a single C adatom on monolayer 1T-ZrS2; r²SCAN+rVV10 (remark: the adatom is metastable, as it's lower once it enters or rearranges the surface); nearest-neighbour distance to S at the preferred adsorption site 1.81 Å; perpendicular height over the clean surface's highest atom, in the most favorable site -1.12 Å; Bader charge at the most stable site -0.99 e; abs(m$_s$) of the adatom from Hirshfeld partitioning, lowest-energy adsorption site 0.00 Bohr magnetons